monoclinic HfO<sub>2</sub>, calcium–copper defect pair (Ca<sub>Hf</sub>–Cu<sub>i</sub>), charge 0, spin 1/2, about C1 symmetry, nucleus: O with 1 Cu at 1.90 Å, 2 Hf at 2.05 to 2.13 Å and 1 Ca at 2.32 Å, 1.9 Å from the atom with the most spin | hybrid DFT (HSE06) | a<sub>iso</sub>(¹⁷O): -34.7 MHz | axial component of the ¹⁷O hyperfine tensor, (A∥ − A<sub>iso</sub>)/2: -15.9 MHz | ¹⁷O quadrupole coupling constant: -3.55 MHz | nuclear quadrupole coupling asymmetry η: 0.45 | integrated spin magnetization in the atom's Voronoi volume: 0.088 electrons | net s-electron spin within the atom's projector augmented-wave sphere: 0.005 electrons
alpha-Al<sub>2</sub>O<sub>3</sub> [R-3c], magnesium–silicon defect pair (Mg<sub>Al</sub>–Si<sub>Al</sub>), charge +1, spin 1/2, about C1 symmetry, nucleus: O with 3 Al at 1.85 to 1.92 Å and 1 Mg at 2.09 Å, 2.68 Å from the atom with the most spin | DD-PBE0 on HSE06 geometries | a<sub>iso</sub>(¹⁷O): -3.07 MHz | axial component of the ¹⁷O hyperfine tensor, (A∥ − A<sub>iso</sub>)/2: -4.08 MHz | ¹⁷O quadrupole coupling constant: 3.08 MHz | integrated spin magnetization in the atom's Voronoi volume: 0.020 electrons